DFT results

[DFT (r2SCAN)] Ca2La3Pt2 [C2/m, no. 12]: N_3d(EF) of Ca in states/(eV·Ca atom) = 0.35, N_5d(EF) of La in states/(eV·La atom) = 0.93, N_4f(EF) of La in states/(eV·La atom) = 0.081, N_5d(EF) of Pt in states/(eV·Pt atom) = 0.086
[DFT (r2SCAN)] Hf2MnGa6 [C2/m, no. 12]: N_5d(EF) of Hf in states/(eV·Hf atom) = 0.60, N_3d(EF) of Mn in states/(eV·Mn atom) = 0.72, N_4s(EF) of Ga in states/(eV·Ga atom) = 0.033, N_4p(EF) of Ga in states/(eV·Ga atom) = 0.14
[DFT (r2SCAN)] Sc4RhPd2In [R-3m]: N_3d(EF) of Sc in states/(eV·Sc atom) = 0.44, N_4d(EF) of Rh in states/(eV·Rh atom) = 0.25, N_4d(EF) of Pd in states/(eV·Pd atom) = 0.20, N_5s(EF) of In in states/(eV·In atom) = 0.016, N_5p(EF) of In in states/(eV·In atom) = 0.46
[DFT (r2SCAN)] ZrNb2Co9 [R-3m, no. 166]: N_4d(EF) of Zr in states/(eV·Zr atom) = 0.74, N_4d(EF) of Nb in states/(eV·Nb atom) = 1.07, N_3d(EF) of Co in states/(eV·Co atom) = 1.06
[DFT (r2SCAN)] MoCr3Pd12 [P4/mmm, no. 123]: N_4d(EF) of Mo in states/(eV·Mo atom) = 1.50, N_3d(EF) of Cr in states/(eV·Cr atom) = 1.23, N_4d(EF) of Pd in states/(eV·Pd atom) = 0.72
[DFT (r2SCAN)] anti-ThCr2Si2-type Dy2BiO2: N_5d(EF) of Dy in states/(eV·Dy atom) = 0.052, N_6s(EF) of Bi in states/(eV·Bi atom) = 0.015, N_6p(EF) of Bi in states/(eV·Bi atom) = 0.41, N_2p(EF) of O in states/(eV·O atom) = 0.010
[DFT (r2SCAN)] Pd4Cu7Au [P-3m1, no. 164]: N_4d(EF) of Pd in states/(eV·Pd atom) = 0.28, N_3d(EF) of Cu in states/(eV·Cu atom) = 0.11, N_5d(EF) of Au in states/(eV·Au atom) = 0.070
[DFT (r2SCAN)] Ba3Ge2 [P4/mbm]: N_5d(EF) of Ba in states/(eV·Ba atom) = 0.57, N_4s(EF) of Ge in states/(eV·Ge atom) = 0.014, N_4p(EF) of Ge in states/(eV·Ge atom) = 0.81